DFT results

We ran r²SCAN on the (11-3) face of AlCa2O6Ta (space group P21/c) and found that its surface energy σ is 1.60 J/m².

When the (100) face of CaMg3Zn (space group P21/m) is calculated with r²SCAN, the surface energy σ is 0.70 J/m².